| Crystal | Symmetry | Theory | Result |
|---|---|---|---|
| antiperovskite Sc3InC | Pm-3m | PET-OMAD-S (machine-learned potential) | largest normal-mode wavenumber at the simulation cell's Brillouin-zone center 528.6 cm^-1 |
| LaGdPt2Bi2 | P-4m2 | PW91+U | max. atomic spin moment m_s 6.901 μ_B |